{"compound": "Sn2Si5", "space_group": "R3m", "system": "neutral Si_Sn defect (site 2 of 4), 42-atom cell", "method": "vdW-DF-cx", "DOS within ~0.4 eV of E_F [states/eV per atom]": 0.061}
{"compound": "TiTaAl2", "space_group": "Amm2", "method": "vdW-DF", "DOS within ~0.4 eV of E_F [states/eV per atom]": 0.646}
{"compound": "HfZrTi4N6", "space_group": "P-1", "method": "DFT-r2SCAN", "DOS within ~0.4 eV of E_F [states/eV per atom]": 0.377}
{"compound": "MoTaTe4", "space_group": "P-6m2", "system": "Cr_Mo defect, 1 in 4", "method": "vdW-DF-C09", "remark": "doubtful: the cells may differ in a second way, such as a distortion that only some of them made, so their differences needn't come from the stated change", "DOS within ~0.4 eV of E_F [states/eV per atom]": 0.440}
{"compound": "Ag3Sb", "space_group": "Pmm2", "system": "Mg_Ag defect (site 3 of 3), 16.7% Mg", "method": "DFT-PBEsol", "DOS within ~0.4 eV of E_F [states/eV per atom]": 0.288}
{"compound": "Co3NiSi8", "space_group": "Pm-3m", "system": "As_Si defect, 12.5% As", "method": "LAK", "DOS within ~0.4 eV of E_F [states/eV per atom]": 0.242}
{"compound": "BaCd11", "space_group": "I41/amd", "system": "Ag substituting for Cd (site 2 of 3), 1 in 22", "method": "DFT-r2SCAN", "remark": "doubtful: the average over energy may be far from the value at the Fermi level itself, and can even change the other way", "DOS within ~0.4 eV of E_F [states/eV per atom]": 0.242}
{"compound": "GeSi14C", "space_group": "P3m1", "system": "As_Ge defect, 1 in 4", "method": "GFN1-xTB (tight binding)", "DOS within ~0.4 eV of E_F [states/eV per atom]": 0.136}
{"compound": "Ga4Al2N5P", "space_group": "P3m1", "system": "neutral V_Ga defect (site 2 of 4), 36-atom cell", "method": "DFT-PBE", "DOS within ~0.4 eV of E_F [states/eV per atom]": 0.169}
{"compound": "Y2BiO2", "space_group": "I4/mmm", "method": "r2SCAN+D3(BJ)-ATM", "DOS within ~0.4 eV of E_F [states/eV per atom]": 0.119}
{"compound": "B4N3As", "space_group": "P3m1", "system": "C_N defect (site 2 of 3), 8.33% C", "method": "DFT (LDA)", "DOS within ~0.4 eV of E_F [states/eV per atom]": 0.045}
{"compound": "Ti3CN2", "space_group": "P-3m1", "system": "neutral V_Ti defect (next to 3 C and 3 N), 24-atom cell", "method": "WC", "DOS within ~0.4 eV of E_F [states/eV per atom]": 0.253}
{"compound": "Hf3NbC4", "space_group": "R-3m", "system": "P_C defect (next to 6 Hf), 1 in 16", "method": "DFT-PBE", "DOS within ~0.4 eV of E_F [states/eV per atom]": 0.229}
{"compound": "TiPtSe4", "space_group": "P-3m1", "method": "DFT-PBEsol", "DOS within ~0.4 eV of E_F [states/eV per atom]": 0.313}
{"compound": "Nb6BiSb", "space_group": "Pm-3", "system": "neutral V_Sb defect, 32-atom cell", "method": "DFT-PBEsol", "remark": "doubtful", "DOS within ~0.4 eV of E_F [states/eV per atom]": 0.864}
{"compound": "sulfur", "space_group": "Pm-3m", "method": "AM05", "DOS within ~0.4 eV of E_F [states/eV per atom]": 0.448}
{"compound": "W2CuAl5", "space_group": "Cmmm", "system": "Ni_Cu defect, under +1.6% of biaxial strain in the (110) plane, 1 in 4", "method": "DFT-r2SCAN", "DOS within ~0.4 eV of E_F [states/eV per atom]": 0.232}
{"compound": "HfTaC2", "space_group": "R-3m", "system": "neutral C vacancy (next to 6 Hf), 32-atom cell", "method": "DFT-r2SCAN", "DOS within ~0.4 eV of E_F [states/eV per atom]": 0.258}
{"compound": "Ti7NbN8", "space_group": "C2/m", "system": "neutral V_Ti defect (site 2 of 4), 32-atom cell", "method": "DFT-r2SCAN", "DOS within ~0.4 eV of E_F [states/eV per atom]": 0.370}
{"compound": "ditungsten boride", "space_group": "I4/mcm", "system": "Mo_W defect, 1 in 16", "method": "DFT-r2SCAN", "DOS within ~0.4 eV of E_F [states/eV per atom]": 0.508}
{"compound": "HgIn", "space_group": "R-3m", "system": "neutral N_i defect, 32-atom cell", "method": "LAK", "remark": "doubtful", "DOS within ~0.4 eV of E_F [states/eV per atom]": 0.374}
{"compound": "Fe2RuCo3Ni6", "space_group": "Cm", "method": "AM05", "DOS within ~0.4 eV of E_F [states/eV per atom]": 1.429, "electron spin polarization in an energy window around E_F [%]": -29.65, "largest single-site spin moment (m_max) [Bohr magnetons]": 1.964}
{"compound": "TaNbC", "space_group": "P3m1", "system": "vanadium atom occupying a niobium lattice site, 16.7% V", "method": "DFT-PBEsol", "DOS within ~0.4 eV of E_F [states/eV per atom]": 0.406}
{"compound": "SnSi2Ge3", "space_group": "P3m1", "method": "MS2", "DOS within ~0.4 eV of E_F [states/eV per atom]": 0.057}
{"compound": "CoNiAl3", "space_group": "R3m", "system": "Zn_Ni defect, 14.3% Zn", "method": "PW91", "DOS within ~0.4 eV of E_F [states/eV per atom]": 0.766, "electron spin polarization in an energy window around E_F [%]": -32.01, "cell spin magnetic moment [Bohr magnetons]": 8.847, "largest single-site spin moment (m_max) [Bohr magnetons]": 1.223}
{"compound": "TaNbS2Se2", "space_group": "P-6m2", "system": "Sc_Nb defect, 1 in 4", "method": "rev-vdW-DF2", "DOS within ~0.4 eV of E_F [states/eV per atom]": 0.590}
{"compound": "HfCoNiSi2", "space_group": "I-4m2", "system": "neutral V_Hf defect, 25-atom cell", "method": "DFT-PBEsol", "DOS within ~0.4 eV of E_F [states/eV per atom]": 0.641}
{"compound": "alpha-Ti", "space_group": "P63/mmc", "system": "Hf substituting for Ti, 1 in 36", "method": "DFT (LDA)", "DOS within ~0.4 eV of E_F [states/eV per atom]": 1.385}
{"compound": "Si4GeC3", "space_group": "P-43m", "method": "DFT-r2SCAN", "DOS within ~0.4 eV of E_F [states/eV per atom]": 0.100}
{"compound": "Au3Ag2Cu7", "space_group": "P-4m2", "system": "Mn_Cu defect (site 2 of 4), 14.3% Mn", "method": "DFT (LDA)", "DOS within ~0.4 eV of E_F [states/eV per atom]": 0.369, "electron spin polarization in an energy window around E_F [%]": -29.38, "cell spin magnetic moment [Bohr magnetons]": 4.189, "largest single-site spin moment (m_max) [Bohr magnetons]": 3.778}
{"compound": "HfTiSe4", "space_group": "P-3m1", "system": "neutral H_i defect, 24-atom cell", "method": "DFT (LDA)", "remark": "doubtful", "DOS within ~0.4 eV of E_F [states/eV per atom]": 0.289}
{"compound": "Si2GeC", "space_group": "P-4m2", "system": "neutral V_C defect, 32-atom cell", "method": "GFN1-xTB (tight binding)", "DOS within ~0.4 eV of E_F [states/eV per atom]": 0.266}